{"formula": "Cl interstitial defect in amorphous InGaZnO4, cooling rate = 3 K/ps", "case": "average over sites", "xc": "HSE06", "remark": "a learned potential made the glass; not checked against measurements; a lower hop is often missed; one hop doesn't show how mobile it is", "lowest single-hop migration barrier of Cl, charge -1 [eV]": 1.15}